Simulation summary

o-phase Hf₀.₅Zr₀.₅O₂(100) on an amorphous SiO₂ layer, Zr atom (bonded to 1 F at 2.13 Å and 6 O at 2.13 to 2.34 Å; bonded to the added F; 1.6 Å into the orthorhombic Hf0.5Zr0.5O2 from the interface) at an O vacancy with added F (charge 0; spin moment 1 μB; 0.7 Å into the orthorhombic Hf0.5Zr0.5O2 from the interface) in a stack
functional: r2SCAN ΔSCF on HSE06 geometries
remark: atoms' shifts narrowly missed their lab check; one small model of the interface; the alloy is an ordered stand-in; the mean of any spin-split line
Zr 3d core-level binding-energy shift relative to the mean line inside the defect-free orthorhombic Hf₀.₅Zr₀.₅O₂: -1.55 eV

α-Ga2O3 (R-3c) with Hf on 1.56% of the Ga sites (6.5×10²⁰ cm⁻³), periodic array of neutral dopants, at the undoped r2SCAN lattice, no spin-orbit coupling
functional: TASK on r2SCAN geometries
remark: the same calculation in HSE06 missed its lab check
m*e,opt of the undoped host in the RBA at matched carrier density: 0.388 m_e
unscreened ħω_p (undoped host, rigid bands, same electron concentration): 1.52 eV

SiO₂ film on Si₃N₄, Si atom (bonded to 1 O at 1.65 Å and 3 N at 1.72 to 1.76 Å; 3.0 Å from the defect's centre; 1.8 Å into the amorphous Si3N4 from the interface) at an N dangling bond (backed by two Si) with Se in place of the N (charge 0; 4.2 Å into the amorphous Si3N4 from the interface) in a stack
functional: HSE06 hybrid DFT
remark: one small model of the interface
q_IAO(Si) in the ground state: 1.54 e

amorphous multicomponent oxide with In, Ga and Zn cations in a mole ratio of 5:1:6, Zn atom (bonded to 4 O; to 5 O without the defect; 2.55 Å from the defect) at an O vacancy (charge +2; the missing O was bonded to 2 In and 2 Zn; nearest metals Zn at 2.2 Å, In at 2.2 Å, Zn at 2.6 Å, In at 2.6 Å and Ga at 3.3 Å)
functional: HSE06 on r2SCAN geometries
remark: such values missed their lab check; a learned potential made the glass
⁶⁷Zn C_Q: 13.6 MHz

LaF₃(0001), reaction La* + PEt3(g) → La(PEt3)* at a top La atom (originally bonded to 9 F), surface area of 1.33 nm² per cell
functional: r2SCAN+rVV10
remark: not checked against measurements
reaction energy of ligand uptake: -1.11 eV

Al3Ti (I4/mmm), free-standing 0.47 nm diameter [110] nanowire, D022 structure, 6 atoms per repeat, as Al4Ti2
functional: PBEsol on rescaled r2SCAN geometries
remark: not checked against measurements; partly reconstructed from the ideal cut
energy ΔE above the bulk crystal at T = 0 K with Ti metal as the reservoir for atoms in excess of stoichiometry: 1.693 eV/atom
excess energy normalised by nominal surface area (T = 0 K, extra atoms referred to titanium metal): 2.04 J/m2

ordered Hf₀.₅Zr₀.₅O₂ (No. 7), tungsten dopant on a hafnium site next to an yttrium dopant on a zirconium site, polar orthorhombic phase, Hf and Zr in alternate (001) planes, charge -1, spin 1, about C1 symmetry, nucleus: O with 1 W at 2.08 Å, 2 Zr at 2.14 to 2.25 Å and 1 Hf at 2.26 Å, 2.08 Å from the atom with the most spin
functional: r2SCAN on HSE06 geometries
electric quadrupole interaction constant eQV_zz/h of O-17: -2.63 MHz
∫(ρ↑ − ρ↓) dV over the atom's Voronoi cell: 0.064 electrons

monoclinic HfO₂, niobium dopant on a hafnium site next to an oxygen self-interstitial, charge 0, spin 1/2, about C1 symmetry, nucleus: O with 3 Hf at 2.05 to 2.10 Å, 4.4 Å from the atom with the most spin
functional: DD-PBE0 on HSE06 geometries
remark: this charge is never the stable one
Fermi contact hyperfine coupling a_iso of ¹⁷O: -5.08 MHz
¹⁷O dipolar hyperfine coupling T (A∥ = a_iso + 2T): -3.04 MHz
∫(ρ↑ − ρ↓) dV over the atom's Voronoi cell: 0.017 electrons

W (No. 229), randomly placed S atoms on W sites, 6.0 defects per 100 lattice sites, static lattice, directionally averaged
functional: r2SCAN + Kubo-Greenwood on PBEsol geometries
remark: spin-orbit coupling, which is left out, would probably raise it; not fully relaxed
electrical resistivity in the T → 0 limit: 75.2 μΩ-cm
specific residual resistivity of the defects ρ0/c: 13 μΩ cm per % of sites

aqueous oxidation of the Si-B bond of SiH2(OH)-BH3⁻ (a cluster model of boron-doped silicon) by H2O2 with HF, 3 extra waters included explicitly, relative to the preassociated etchant at 1 M, single-step oxidation path
functional: ωB97M-V/SMD//B3LYP-D4
remark: this method missed its lab check
E_elec(RC) rel. to isolated reactants: -38.1 kJ/mol
electronic energy of the product complex relative to the isolated reactants: -541.0 kJ/mol

a Si dangling bond (backed by three O) with Sb in place of the Si near the interface of SiO2 on Si0.5Ge0.5(001) strained to Si, 3.2 Å into the amorphous SiO2 from interface 2
functional: HISS
remark: one site in one model; not checked against measurements
passivation reaction energy (negative if exothermic) exchanging atoms with rhombohedral Sb and Si (Fermi level at mid-gap of Si0.5Ge0.5): 1.62 eV

gaseous CF3CH2, name: 2,2,2-trifluoroethyl radical
functional: binary-encounter-Bethe (BEB) theory on G0W0 levels//ωB97X-D3(BJ)
remark: not checked against measurements
electron-impact ionization rate constant (Maxwellian EEDF, Te = 2 eV): 4.3e-17 m³/s
electron-impact ionization rate constant (Maxwellian EEDF, Te = 3 eV): 4.9e-16 m³/s
electron-impact ionization rate constant (Maxwellian EEDF, Te = 5 eV): 4.5e-15 m³/s
electron-impact ionization rate constant (Maxwellian EEDF, Te = 10 eV): 3.3e-14 m³/s

In-Ga-O in the amorphous phase (In:Ga at. ratio 2:1), In atom (bonded to 6 O; 3.81 Å from the defect) at an O vacancy (charge 0; the missing O was bonded to 2 In and 1 Ga; nearest metals Ga at 1.6 Å, In at 1.9 Å, In at 2.6 Å, Ga at 3.1 Å and In at 3.6 Å)
functional: r2SCAN meta-GGA
remark: not checked against measurements; a learned potential made the glass; with the core hole its sign may differ
initial-state ΔBE(In 1s) vs. the In mean in the defect-free film: 0.32 eV
initial-state In 1s core-level binding energy shift relative to the same atom in the defect-free structure: 0.06 eV

tellurobismuthite (Bi₂Te₃), tantalum interstitial
functional: HSE06 hybrid DFT
remark: a lower state may be missing; a charge may not be stable; a further charge may be stable; this method missed its lab check
highest stable defect charge state: 5 e

the reaction CH2CH* → CH2* + CH* on Si-terminated HfSi(210) (axes b < c < a)
functional: harmonic transition-state theory on optB88-vdW//rev-vdW-DF2
remark: the same calculation in rev-vdW-DF2 missed its lab check on barriers
lg(k_fwd/s⁻¹) at 200 °C: -3.3
lg(k_fwd/s⁻¹) at 300 °C: -0.4
lg(k_fwd/s⁻¹) at 400 °C: 1.7
log10 of the reverse rate coefficient in s⁻¹ per surface site at 300 °C, for unit coverages of the reacting species: -1.4

BiSbTe3 (P2/m), Be on Sb's site, an ordered alloy, with the pure elements as reservoirs
functional: r2SCAN+rVV10 with HSE06 band edges
remark: an unsure finite-size correction; not checked against measurements
formation energy for EF in the middle of the band gap: 0.14 eV
most stable charge state with the Fermi level at midgap: -1 e

amorphous multicomponent oxide with In, Ga and Zn cations in a mole ratio of 1:1:2, Zn atom (bonded to 5 O; 2.77 Å from the defect) at interstitial H (charge -1; as a hydroxyl; nearest metals Zn at 2.5 Å, Ga at 2.5 Å, Zn at 2.6 Å, Ga at 2.7 Å and Zn at 2.8 Å)
functional: r2SCAN meta-GGA
remark: not checked against measurements; a learned potential made the glass; metals trap two of the electrons, and in HSE06 such forms are almost never as stable as charge +1; includes a lasting rearrangement of the glass; without the cell's charged background, about 0.2 eV higher per unit of positive charge; with the core hole its sign may differ
initial-state ΔBE(Zn 1s) vs. the Zn mean in the defect-free film: -0.48 eV
initial-state Zn 1s core-level binding energy shift relative to the same atom in the defect-free structure: -0.23 eV

NbSi₂ (No. 180), gold diffusion via vacancies, substitutional on the Nb site, paired with V_Nb
functional: RPBE on r2SCAN geometries
remark: not checked against measurements; an upper bound; activation energies built on it missed their lab check
Em along [001]: 4.82 eV
Em (3D), upper bound: 5.16 eV
peak energy of the highest impurity–vacancy exchange step, measured from the most strongly bound impurity–vacancy pair: 1.06 eV

electron attachment to an isolated Mg(OAc)₂ molecule with dissociation into neutral Mg(OAc) and the OAc⁻ anion
functional: CCSD(T)//ωB97X-D3(BJ)
remark: not checked against measurements
thermochemical threshold Eth(0 K): 2.44 eV

the reactant complex of the gas-phase reaction WF6 + Si(NH2)(OSiH3)3 → W(NH2)F5 + SiF(OSiH3)3, singlet; second reactant: a molecular model of an amino group on oxide; surface modeled: silicon oxynitride
functional: ωB97M-V//ωB97X-D3(BJ)
remark: not checked against measurements
ΔH_298 with respect to the isolated reactants: -36.3 kJ/mol

ordered GeSe₀.₇₅S₀.₂₅ (No. 2), sodium dopant on a germanium site, ordered alloy, 2i, first shell of 1 S plus 2 Se averaging 2.53 Å, optimal growth conditions for this defect, elemental-referenced chemical potentials -2.17 eV for Na and 0 eV for Ge
functional: r2SCAN+rVV10 with HSE06 band edges
remark: not checked against measurements
energy of formation for net charge -1 with the electron chemical potential at the VBM: 1.06 eV
formation energy for EF in the middle of the band gap: 0.33 eV

Ni(111) with 1.2 I per nm² on its terrace, etch step *NiI + *I → NiI2(g) (the Ni is an adatom, and takes I from the terrace), 0.83 nm² cell
functional: r2SCAN+rVV10
remark: not checked against measurements
energy of reaction to the adsorbed products, desorption energy not included: -0.19 eV

hydroxylated (0001) face of wurtzite-phase ZnO with bridging OH at an areal density of 5.6 nm⁻², band of the O-H stretch of weakly hydrogen-bonded OH bonded to three Zn (one mode per cell) at the reacting site after the step O-H* + SiMe3(NMe2) → O-SiMe3* + HNMe2, in-plane cell area of 1.1 nm²
functional: DFT (PBEsol)
remark: such values missed their lab check in r2SCAN+rVV10; the slab has an unscreened polarization field; the product may have lower forms
wave number (harmonic): 3676 1/cm

bare (0001)-oriented cobalt surface, ordered monolayer of the sulfonic acid C6H6O3S (R-SO3H → RSO3* + ½ H2, R = phenyl), 3.17 molecules/nm², 1 per cell
functional: optB88-vdW on rev-vdW-DF2 geometries
remark: not checked against measurements; uncertain by about 0.2 μB
m_spin(coated FM slab) − m_spin(uncoated FM slab): 0.1 μB per molecule